Q: What does HSE03+SOC give for the Li2HgHF6 (1 0 0) surface (C2/m, No. 12) (film thickness 8.4 Å)?
A: The density of states N(E) averaged over approximately E_F ± 0.2 eV is 0.344 states/eV per atom.